First-principles data

formula & space group & case & functional & remark & result \\
\hline
alpha-quartz GeO2 & P3121 & N on O's site next to N on O's site & hybrid DFT (HSE06) & - & ε(1+/0) − E_v 3.13 eV; E_c − ε(1+/0) 2.33 eV; ε(0/2-) − E_v 4.37 eV; E_c − ε(0/2-) 1.10 eV \\
hexagonal WSi2 & P6222 & (10-11) surface, ending in half a plane of Si over Si, from the bulk band edges & DFT (r2SCAN) & - & electron affinity χ 4.4 eV \\
PbB4O7 & Pmn21 & interstitial Pb & r²SCAN with HSE06 band edges & further charges may be stable & ε(4+/2+) − E_v 0.92 eV; E_c − ε(4+/2+) 4.70 eV; ε(2+/1+) − E_v 3.58 eV; E_c − ε(2+/1+) 2.04 eV; ε(1+/0) − E_v 4.01 eV; E_c − ε(1+/0) 1.61 eV \\
ordered Hf0.5Zr0.5O2 & #7 & Y-on-Hf substitution neighboring an Y-on-Hf substitution (Y_Hf–Y_Hf), ordered alloy & hybrid DFT (HSE06) & - & association energy (energy cost of separating the pair) for E_F = E_v + E_g/2 -0.18 eV; association energy (energy cost of separating the pair) for n-type limit, E_F = E_c -0.18 eV; association energy (energy cost of separating the pair) for neutral defects 0.18 eV \\
tephroite (Mn2SiO4) & - & neutral Mn vacancy defect (Vac_Mn), Wyckoff position 4a at (0, 0, 0), Mn-rich limit & r²SCAN+U & - & Δμ_tot 7 Bohr magnetons \\
(100)-oriented Ba3IrO5 surface & #71 & outermost layer Ba3IrO5, subsurface Ba3IrO5 & DFT (r2SCAN) & - & isotropic part of the surface stress tensor (positive for tension) 2.4 N/m \\
GaSe2 & P1 & interstitial H & r²SCAN+rVV10 with HSE06 band edges & - & number of unpaired electrons (q = +1) 0.00; number of unpaired electrons (q = 0) 1; number of unpaired electrons (q = -1) 0.00 \\
(010)-oriented Lu2Cu(SO4)2(TeO3)2 surface & #2 & outermost layer O, subsurface 2 O, from the bulk band edges & hybrid DFT (HSE06) & - & ionisation energy 8.0 eV \\
(100)-oriented double perovskite Ba2YTaO6 surface & #225 & outermost layer YTaO4, subsurface O, from the bulk band edges & DFT (r2SCAN) & - & electron affinity χ 1.5 eV \\
α-quartz SiO2 & - & interstitial He diffusion, q=0 & hybrid DFT (HSE06) & this method missed its lab check & E_m along [0 0 1] 0.26 eV \\
monoclinic Ga2O3 & - & Na-on-Ga substitution (Na_Ga), crystallographic site 4i, (x, y, z) = (0.34, 0, 0.19) & r²SCAN with HSE06 band edges & further charges may be stable & E_ZPL (electron capture, initial charge -1) 2.27 eV; Franck–Condon shift for electron capture at charge -1 1.08 eV; mean phonon energy E_ph for capture of an electron by the -1 charge state 55 meV; S (Huang–Rhys, lower bound) for e⁻ capture at q = -1 19.6; classical ΔE_b for nonradiative electron capture at charge -1 0.33 eV; vertical emission energy for radiative electron capture by the -1 state 1.19 eV \\
(101)-oriented C6H15NO8 surface & #4 & outermost layer H (out of 3 H), subsurface HO, H, O, 2 H (out of 3 H) and N, from the bulk band edges & r²SCAN+rVV10 & - & ionisation energy 7.0 eV \\